First-principles data

LAK on r2SCAN geometries run on Zn2SnO4 (P4122) with Ce at 1.5×10²¹ cm⁻³ on 6.25% of Zn sites, neutral dopants periodically arranged on sites of symmetry 2 with 4-fold oxygen coordination, undoped lattice constants from r2SCAN, SOC omitted (remark: the same calculation in HSE06 missed its lab check) finished: Fermi level position with respect to the valence band edge (EF − Ev) = 3.712 eV, optical band gap widening = 1.443 eV, m*_opt (electrons) = 0.482 mₑ, unscreened plasma energy ħω_p = 2.10 eV
LAK on r2SCAN geometries run on F-43m CdTe host with aluminum incorporated at 1.56% of the cadmium lattice positions (2.3×10²⁰ cm⁻³), neutral dopant repeated periodically, cell clamped at the dopant-free r2SCAN+rVV10 lattice, SO coupling ignored (remark: the same calculation in HSE06 missed its lab check) finished: Fermi level position with respect to the valence band edge (EF − Ev) = 2.119 eV, optical band gap widening = 0.781 eV, m*_opt (electrons) = 0.279 mₑ, unscreened plasma energy ħω_p = 1.06 eV
LAK on r2SCAN geometries run on MgZnO2 (Pmc21) with Mo on 6.25% of the Mg sites (1.3×10²¹ cm⁻³), ordered alloy, periodic array of neutral dopants, at the undoped r2SCAN lattice, site symmetry 1, no spin-orbit coupling (remark: the same calculation in HSE06 missed its lab check; another form is close in energy, and other methods may prefer it) finished: Fermi level position with respect to the valence band edge (EF − Ev) = 3.884 eV, optical band gap widening = 1.030 eV, m*_opt (electrons) = 0.569 mₑ, unscreened plasma energy ħω_p = 1.79 eV
HSE06 on r2SCAN geometries run on cubic ZnS (F-43m) doped with Cl on 6.25% of the S sites (1.6×10²¹ cm⁻³), periodic dopants in the neutral charge state, lattice vectors of the r2SCAN-relaxed undoped host, spin-orbit effects omitted (remark: this method missed its lab check; the sampled k-points may miss some valleys) finished: Fermi level position with respect to the valence band edge (EF − Ev) = 4.417 eV, optical band gap widening = 1.210 eV, m*_opt (electrons) = 0.457 mₑ, unscreened plasma energy ħω_p = 2.19 eV
TASK on r2SCAN geometries run on cubic BN (F-43m) doped with Si on 6.25% of the B sites (5.3×10²¹ cm⁻³), periodic dopants in the neutral charge state, lattice vectors of the r2SCAN-relaxed undoped host, spin-orbit effects omitted (remark: the same calculation in HSE06 missed its lab check; the Fermi level is uncertain) finished: Fermi level position with respect to the valence band edge (EF − Ev) = 6.314 eV
TASK on r2SCAN geometries run on B-doped ZnO (P63mc, 1.39% of Zn sites substituted, 5.9×10²⁰ cm⁻³), periodic dopants in the neutral charge state, lattice vectors of the r2SCAN-relaxed undoped host, spin-orbit effects omitted (remark: the same calculation in HSE06 missed its lab check) finished: Fermi level position with respect to the valence band edge (EF − Ev) = 2.812 eV, optical band gap widening = 0.838 eV, m*_opt (electrons) = 0.400 mₑ, unscreened plasma energy ħω_p = 1.42 eV
LAK on r2SCAN geometries run on Ge-substituted BAs (F-43m, B-site dopant fraction 6.25%, dopant concentration 2.3×10²¹ cm⁻³), periodic dopants in the neutral charge state, lattice vectors of the r2SCAN-relaxed undoped host, spin-orbit effects omitted (remark: the same calculation in HSE06 missed its lab check; the Fermi level is uncertain) finished: Fermi level position with respect to the valence band edge (EF − Ev) = 1.987 eV
HSE06 on r2SCAN geometries run on F-43m InSb host with sulfur incorporated at 3.12% of the antimony lattice positions (4.5×10²⁰ cm⁻³), neutral dopant repeated periodically, cell clamped at the dopant-free r2SCAN+rVV10 lattice, SO coupling ignored (remark: this method missed its lab check; the Fermi level is uncertain; the sampled k-points may miss some valleys) finished: Fermi level position with respect to the valence band edge (EF − Ev) = 1.260 eV, optical band gap widening = 1.010 eV